DFT results

formula, space group, method, result
double perovskite Sr2CuWO6, -, r2SCAN, nearest-neighbour W–O distance 1.92 Å; nearest-neighbour Cu–O distance 1.96 Å; nearest-neighbour Sr–O distance 2.64 Å
SrPd2Zn, R-3m, r2SCAN, B_0 89 GPa